Calculated properties

[a mean-field microkinetic model on r2SCAN+rVV10//rev-vdW-DF2 (worse than guessing on published processes)] thermal ALD cycle NiCl2 → Al(N(CH3)2)3 → H2 for Ni2Al3 on the Al-terminated (10-11) face of Ni2Al3, doses: 10 Pa for 2 s then 100 Pa for 10 s then 100 Pa for 10 s, with 5 s purges (remark: this model missed its lab check; growth may be false or begin too cold, as the functionals may put it too far downhill; growth from the precursor alone may be false; no growth of Ni2Al3): net growth per cycle (GPC) of Al at 100 °C = 0.00 atoms/nm², net growth per cycle (GPC) of Ni at 100 °C = 0.00 atoms/nm²
[a mean-field microkinetic model on RPBE//rev-vdW-DF2 (worse than guessing on published processes)] thermal ALD, film: CoAl, starting surface: CoAl(110), mixed Al/Co termination, pulse sequence: Co2(CO)8, AlCl3, H2, doses: 10 Pa for 2 s then 100 Pa for 10 s then 100 Pa for 10 s, with 5 s purges (remark: this model missed its lab check; growth from the precursor alone may be false; the model has no sink for the precursor's carbon, so any that stays limits growth; unlimited, CVD-like growth from an endless supply of gas, off the film's composition, with solid Al2O3 favoured): net growth per cycle (GPC) of Al at 100 °C = 0.00 atoms/nm², net growth per cycle (GPC) of Co at 100 °C = 1600 atoms/nm²
[a mean-field microkinetic model on RPBE//rev-vdW-DF2 (worse than guessing on published processes)] thermal ALD of NiAl on Al/Ni-terminated NiAl(110) from Ni(dmap)2, then AlI3, then H2, doses: 10 Pa for 2 s then 100 Pa for 10 s then 100 Pa for 10 s, with 5 s purges, dmap: 1-dimethylamino-2-propoxide (remark: this model missed its lab check; growth from the precursor alone may be false; the model has no sink for the precursor's carbon, so any that stays limits growth; saturation is unsure, as dense layers rebuild the surface; no growth of NiAl; that may be false, as this functional puts deposition too far uphill): net growth per cycle (GPC) of Al at 100 °C = 0.00 atoms/nm², net growth per cycle (GPC) of Ni at 100 °C = 0.00 atoms/nm², net growth per cycle (GPC) of Al at 200 °C = 0.00 atoms/nm², net growth per cycle (GPC) of Ni at 200 °C = 0.00 atoms/nm², net growth per cycle (GPC) of Al at 300 °C = 0.00 atoms/nm², net growth per cycle (GPC) of Ni at 300 °C = 0.00 atoms/nm²
[a mean-field microkinetic model on rev-vdW-DF2 (worse than guessing on published processes)] thermal ALD of CuAl2 on Al/Cu-terminated θ-CuAl2(101) from Cu(P(CH3)3)(acac), then Al(CH3)3, doses: 10 Pa for 2 s then 100 Pa for 10 s, with 5 s purges, acac: acetylacetonate (remark: this model missed its lab check; growth from the precursor alone may be false; the precursor already loosens a ligand as it lands; the model has no sink for the precursor's carbon, so any that stays limits growth; saturation is unsure, as dense layers rebuild the surface; no growth of CuAl2, with solid Al2O3 favoured; that may be false, as this functional puts deposition too far uphill): net growth per cycle (GPC) of Al at 100 °C = 0.00 atoms/nm², net growth per cycle (GPC) of Cu at 100 °C = 0.00 atoms/nm²